CuTe$_3$ [#166] by r2SCAN+rVV10 -> real part of the dielectric constant at a wavelength of 633 nm -33, imaginary permittivity ε″ at 633 nm 14
AgSn$_2$Se$_4$ [#227] by r2SCAN+rVV10 -> real part of the dielectric constant at a wavelength of 633 nm 8.3, imaginary permittivity ε″ at 633 nm 3.8
Y$_6$As$_3$TeSe$_2$ [#12] by r2SCAN+rVV10 -> real part of the dielectric constant at a wavelength of 633 nm 3.8, imaginary permittivity ε″ at 633 nm 1.5
MgZr$_2$N [#160] by DFT (r2SCAN) -> real part of the dielectric constant at a wavelength of 633 nm 0.50, imaginary permittivity ε″ at 633 nm 15
In$_3$SbTe$_2$ [#164] by r2SCAN+rVV10 -> real part of the dielectric constant at a wavelength of 633 nm 13, imaginary permittivity ε″ at 633 nm 22
Zr$_2$IrSi [#38] by DFT (r2SCAN) -> real part of the dielectric constant at a wavelength of 633 nm -3.6, imaginary permittivity ε″ at 633 nm 30
Ga$_6$Al [#123] by DFT (r2SCAN) -> real part of the dielectric constant at a wavelength of 633 nm -59, imaginary permittivity ε″ at 633 nm 32
TaNb14Ru [P4/mmm] by DFT (r2SCAN) -> real part of the dielectric constant at a wavelength of 633 nm -3.7, imaginary permittivity ε″ at 633 nm 26